DFT results

A neutral fluorine vacancy (V$_{\mathrm{F}}$) in Ni$_3$Sb$_4$O$_6$F$_6$ (I$\bar{4}$3m, No. 217) (F-rich) was studied in r²SCAN+U, where its formation energy equals 5.43 eV.